Computed values

Crystal & Space group & System & Functional & Result \\
\hline
InAlB2N4 & Pmm2 & - & RPA@r2SCAN & enthalpy of formation -0.52 eV per atom \\
Ca$_{3}$SSe$_{2}$ & P$\bar{3}$m1 & in the unit cell of Sr$_{3}$SSe$_{2}$ & r²SCAN & calculated band-gap energy 2.84 eV \\